Calculated properties

* AcCl₆Lu [#174]: r2SCAN+rVV10 formation energy from the elements -2.72 eV/atom